{"formula": "displacement of H2O from neutral [ScF3(H2O)3] by F⁻ in water to give the [ScF4(H2O)2]⁻ anion", "xc": "PBE0-D3(BJ)/SMD//B3LYP-D4 with no outer waters", "remark": "the same calculation in ωB97M-V/SMD missed its lab check; the method's mean absolute error on like measurements is 8.8 log units", "lg K for complex formation at 25 °C": 14.6}
{"formula": "aqueous ligand exchange [In(H2O)6]³⁺ + C5H7NO4²⁻ → [In(C5H7NO4)(H2O)3]⁺ + 3 H2O", "case": "ligand, in any protonation state: L-glutamate", "xc": "r2SCAN-D4/SMD//B3LYP-D4 with 12 explicit outer waters", "remark": "the same calculation in ωB97M-V/SMD missed its lab check; the method's mean absolute error on like measurements is 1.9 log units", "lg K for complex formation at 25 °C": 13.6}
{"formula": "[Fe(NH3)3(H2O)3]³⁺(aq) + NH3(aq) ⇌ [Fe(NH3)4(H2O)2]³⁺(aq) + H2O", "xc": "ωB97M-V/SMD//B3LYP-D4 with no outer waters", "remark": "this method missed its lab check; the method's mean absolute error on like measurements is 8.1 log units", "lg K for complex formation at 25 °C": 4.4, "standard Gibbs free energy of reaction at 25 °C [kJ/mol]": -25.3}
{"formula": "the aqueous equilibrium [Pd(H2O)4]²⁺ + C6H5N3 ⇌ [Pd(C6H5N3)(H2O)3]²⁺ + H2O", "case": "ligand, in any protonation state: benzotriazole", "xc": "LC-ωPBE-D3(BJ)/SMD//B3LYP-D4 with no outer waters", "remark": "the same calculation in ωB97M-V/SMD missed its lab check; the method's mean absolute error on like measurements is 8.8 log units", "lg K for complex formation at 25 °C": 10.1}
{"formula": "the aqueous equilibrium [Ba(H2O)9]²⁺ + C2H6O7P2²⁻ ⇌ [Ba(C2H6O7P2)(H2O)6] + 3 H2O", "case": "ligand, in any protonation state: 1-hydroxyethane-1,1-diphosphonate", "xc": "LC-ωPBE-D3(BJ)/SMD//B3LYP-D4 with no outer waters", "remark": "the same calculation in ωB97M-V/SMD missed its lab check; the method's mean absolute error on like measurements is 8.8 log units", "lg K for complex formation at 25 °C": 10.2}
{"formula": "reaction [AuCl(H2O)3]²⁺(aq) + Cl⁻(aq) ⇌ [AuCl2(H2O)2]⁺(aq) + H2O", "xc": "PBE0-D3(BJ)/SMD//B3LYP-D4 with no outer waters", "remark": "the same calculation in ωB97M-V/SMD missed its lab check; the method's mean absolute error on like measurements is 8.8 log units", "lg K for complex formation at 25 °C": 26.5}
{"formula": "[Co(H2O)6]³⁺(aq) + C2H3N3(aq) ⇌ [Co(C2H3N3)(H2O)5]³⁺(aq) + H2O", "case": "ligand, in any protonation state: 1,2,4-triazole", "xc": "ωB97M-V/SMD//B3LYP-D4 with 12 explicit outer waters", "remark": "this method missed its lab check; the method's mean absolute error on like measurements is 1.8 log units", "lg K for complex formation at 25 °C": 6.4, "standard Gibbs free energy of reaction at 25 °C [kJ/mol]": -36.8}
{"formula": "[Cu(H2O)6]²⁺ + C3H4N2 = [Cu(C3H4N2)(H2O)4]²⁺ + 2 H2O (aqueous)", "case": "ligand, in any protonation state: imidazole", "xc": "PBE0-D3(BJ)/SMD//B3LYP-D4 with 12 explicit outer waters", "remark": "the same calculation in ωB97M-V/SMD missed its lab check; the method's mean absolute error on like measurements is 2.2 log units", "lg K for complex formation at 25 °C": 7.6}
{"formula": "aqueous binding of CO3²⁻ to [Ni(H2O)6]²⁺ yielding [Ni(CO3)(H2O)4] + 2 H2O", "case": "ligand, in any protonation state: carbonate", "xc": "ωB97M-V/C-PCM//B3LYP-D4 with no outer waters", "remark": "the same calculation in ωB97M-V/SMD missed its lab check", "lg K for complex formation at 25 °C": 26.6}
{"formula": "[Bi(NH3)(H2O)7]³⁺(aq) + NH3(aq) ⇌ [Bi(NH3)2(H2O)6]³⁺(aq) + H2O", "xc": "LC-ωPBE-D3(BJ)/SMD//B3LYP-D4 with no outer waters", "remark": "the same calculation in ωB97M-V/SMD missed its lab check; the method's mean absolute error on like measurements is 8.8 log units", "lg K for complex formation at 25 °C": 5.6}
{"formula": "the aqueous equilibrium [Pb(H2O)6]²⁺ + NH3 ⇌ [Pb(NH3)(H2O)5]²⁺ + H2O", "xc": "ωB97M-V/SMD//B3LYP-D4 with no outer waters", "remark": "this method missed its lab check; the method's mean absolute error on like measurements is 8.1 log units", "lg K for complex formation at 25 °C": 3.5, "standard Gibbs free energy of reaction at 25 °C [kJ/mol]": -19.9}
{"formula": "the aqueous equilibrium [Cd(H2O)7]²⁺ + C3H4N2 ⇌ [Cd(C3H4N2)(H2O)5]²⁺ + 2 H2O", "case": "ligand, in any protonation state: pyrazole", "xc": "DLPNO-CCSD(T)/CBS//B3LYP-D4 plus ωB97M-V/SMD solvation with no outer waters", "remark": "the same calculation in ωB97M-V/SMD missed its lab check; the method's mean absolute error on like measurements is 9.5 log units", "lg K for complex formation at 25 °C": 3.2}
{"formula": "reaction [In(H2O)6]³⁺ + Cl⁻ ⇌ [InCl(H2O)5]²⁺ + H2O in aqueous solution", "xc": "LC-ωPBE-D3(BJ)/SMD//B3LYP-D4 with no outer waters", "remark": "the same calculation in ωB97M-V/SMD missed its lab check; the method's mean absolute error on like measurements is 8.8 log units", "lg K for complex formation at 25 °C": 14.4}
{"formula": "aqueous binding of HPO4²⁻ to [Sn(H2O)5]²⁺ yielding [Sn(HPO4)(H2O)3] + 2 H2O", "case": "ligand, in any protonation state: phosphate", "xc": "LC-ωPBE-D3(BJ)/SMD//B3LYP-D4 with no outer waters", "remark": "the same calculation in ωB97M-V/SMD missed its lab check; the method's mean absolute error on like measurements is 8.8 log units", "lg K for complex formation at 25 °C": 22.0}
{"formula": "complexation equilibrium [Ce(HO2)2(H2O)5]⁺ + HO2⁻ ⇄ [Ce(HO2)3(H2O)3] + 2 H2O in water", "case": "ligand, in any protonation state: peroxide", "xc": "PBE0-D3(BJ)/SMD//B3LYP-D4 with no outer waters", "remark": "the same calculation in ωB97M-V/SMD missed its lab check; the method's mean absolute error on like measurements is 8.8 log units", "lg K for complex formation at 25 °C": 10.3}
{"formula": "the aqueous equilibrium [Mg(H2O)6]²⁺ + F⁻ ⇌ [MgF(H2O)5]⁺ + H2O", "xc": "PBE0-D3(BJ)/SMD//B3LYP-D4 with 12 explicit outer waters", "remark": "the same calculation in ωB97M-V/SMD missed its lab check; the method's mean absolute error on like measurements is 2.2 log units", "lg K for complex formation at 25 °C": 2.9}